{"formula": "Ca₂Ta₂O₇", "sg": "Fd3̄m, No. 227", "case": "element: O", "xc": "r2SCAN, initial state alone", "mean initial-state estimate of the O 1s binding energy [eV]": 527.49, "range of the initial-state estimates of O 1s over the sites [eV]": 2.59}
{"formula": "BiAl(BO₃)₂", "sg": "C2, No. 5", "case": "element: O", "xc": "r2SCAN, initial state alone", "mean initial-state estimate of the O 1s binding energy [eV]": 526.42, "range of the initial-state estimates of O 1s over the sites [eV]": 0.78}